Calculated properties

Pd3Mn (No. 194), neutral vacancy on the palladium sublattice (VPd), supercell size: 24 atoms, chemical potential limit: Mn-rich by MACE-MPA-0 (machine-learned potential) -> defect formation energy 1.06 eV
Mg3Zn5Se4Te4 (Pm), neutral Te vacancy (site 1 of 4), 32-atom cell, from the pure elements by DFT-r2SCAN -> defect formation energy 3.33 eV
InIr2O6 (No. 162), neutral interstitial indium (In_i), relative to the pure elements, supercell of 27 atoms by DFT-r2SCAN -> defect formation energy -1.06 eV
ordered W0.5Mo0.5Rh (No. 25), neutral antisite rhodium on the molybdenum sublattice (RhMo), relative to the pure elements, supercell of 32 atoms by r2SCAN+rVV10+SOC -> defect formation energy -0.40 eV
spinel In2CdSe4 (No. 227), neutral antisite cadmium on the indium sublattice (CdIn), relative to the pure elements, supercell of 28 atoms by PET-OMat-S (machine-learned potential) -> defect formation energy 0.69 eV
Ga7Fe5Zr (No. 8), neutral vacancy on the iron sublattice (VFe) (next to 3 Fe and 7 Ga), relative to the pure elements, supercell of 26 atoms by SevenNet-0 (machine-learned potential) -> defect formation energy 0.86 eV
BaHBr2 (No. 10), neutral vacancy on the hydrogen sublattice (VH), relative to the pure elements, supercell of 32 atoms by DFT-HSE06 -> defect formation energy 2.15 eV
VHf2S3Se3 (No. 1), neutral antisite sulfur on the hafnium sublattice (S_Hf) (next to 4 S and 2 Se), relative to the pure elements, supercell of 36 atoms by SevenNet-l3i5 (machine-learned potential) (remark: doubtful: it includes the strain energy of another functional's geometry) -> defect formation energy 5.96 eV
CaPtP (Pmc21), neutral B interstitial, 24-atom cell, from the pure elements by DFT (LDA) (remark: doubtful: it includes the strain energy of another functional's geometry) -> defect formation energy 2.07 eV
Al2Ga3In2Sb7 (No. 44), neutral vacancy on the gallium sublattice (VGa) (site 3 of 3), relative to the pure elements, supercell of 28 atoms by DFT (LDA) -> defect formation energy 2.31 eV
Al5InAs5Sb (No. 8), neutral interstitial indium (In_i), relative to the pure elements, supercell of 36 atoms by DFT-HSE06 (remark: doubtful: it includes the strain energy of another functional's geometry) -> defect formation energy 3.38 eV
ordered Ga0.75Al0.25N (No. 121), neutral vacancy on the gallium sublattice (VGa) (site 2 of 2), relative to the pure elements, supercell of 32 atoms by SCAN (remark: doubtful: it includes the strain energy of another functional's geometry) -> defect formation energy 7.22 eV
Sc6Sn2Ge (P31m), neutral Sn-on-Sc antisite (12-fold site), 27-atom cell, from the pure elements by DFT-HSE06 (remark: doubtful: it includes the strain energy of another functional's geometry) -> defect formation energy 0.45 eV
Cu2Sc5 (No. 15), neutral interstitial copper (Cu_i), supercell size: 28 atoms, chemical potential limit: Cu-rich by PET-OMat-S (machine-learned potential) -> defect formation energy 0.14 eV
ZnCd7SeTe7 (No. 160), neutral vacancy on the tellurium sublattice (VTe) (site 6 of 7), relative to the pure elements, supercell of 48 atoms by vdW-DF3-opt2 (remark: doubtful: it includes the strain energy of another functional's geometry) -> defect formation energy 2.26 eV
InAlAsSb (P-4m2), neutral As vacancy, 32-atom cell, from the pure elements by DFT-r2SCAN -> defect formation energy 3.23 eV
RuPtNi2Al4 (P4mm), neutral Pt vacancy, 32-atom cell, from the pure elements by r2SCAN+rVV10 -> defect formation energy 1.84 eV
Al2Ga3InSb6 (No. 5), neutral antisite aluminum on the gallium sublattice (AlGa) (site 2 of 3), relative to the pure elements, supercell of 36 atoms by DFT-HSE06 (remark: doubtful: it includes the strain energy of another functional's geometry) -> defect formation energy -0.08 eV
Mo2NbSe4Te2, neutral antisite tellurium on the selenium sublattice (TeSe) (next to 2 Mo and 1 Nb) in a sheet, relative to the pure elements, supercell of 27 atoms by r2SCAN+SOC (remark: doubtful: it includes the strain energy of another functional's geometry) -> defect formation energy 0.64 eV
Zr4Hf3CN6 (No. 1), neutral vacancy on the hafnium sublattice (VHf) (site 1 of 3), relative to the pure elements, supercell of 28 atoms by OFR2 (remark: doubtful: it includes the strain energy of another functional's geometry) -> defect formation energy 2.70 eV
Zr2Pd3Te10 (P-1), neutral Te vacancy (site 5 of 5), 30-atom cell, from the pure elements by MACE-MPA-0 (machine-learned potential) (remark: doubtful: it includes the strain energy of another functional's geometry) -> defect formation energy 1.05 eV
Li2PdSb (F-43m), neutral Li vacancy (next to 4 Li and 4 Sb), 32-atom cell, from the pure elements by r2SCAN+D3(BJ) -> defect formation energy 1.11 eV
CuSrTeO6 (No. 149), neutral lithium interstitial (Li_i), relative to the pure elements, supercell of 27 atoms by SevenNet-0 (machine-learned potential) -> defect formation energy -3.58 eV
Zr3N (No. 167), neutral vacancy on the nitrogen sublattice (VN), supercell size: 32 atoms, chemical potential limit: N-rich by DFT-r2SCAN -> defect formation energy 4.11 eV